First-principles data

With r2SCAN on r2SCAN+rVV10 geometries, we obtain for one H2 molecule in Sc₂O₃ (amorphous) (at one cell's lowest site, centred 2.11 Å from the nearest atom of the undisturbed glass, closest contact H to O 2.06 Å) (remark: not checked against measurements; a learned potential made the glass; bonds of the glass change; for the intact gas, which may also react with the glass) a dissolution energy (referenced to the free gas, negative if favorable) of 0.27 eV.
Calculations on Mn in an interstitial position in Ge-I (at the measured lattice, charge +1, spin 2, about C3v symmetry, nucleus: Ge with 4 Ge at 2.43 to 2.51 Å and 1 Mn at 2.59 Å, 2.59 Å from the atom with the most spin, mean of 3 alike) with HSE06 (remark: the isotropic part lacks core polarization) yield an a_iso(⁷³Ge) of 1.16 MHz and an anisotropic ⁷³Ge hyperfine coupling constant b (A∥ = a + 2b) of 0.50 MHz.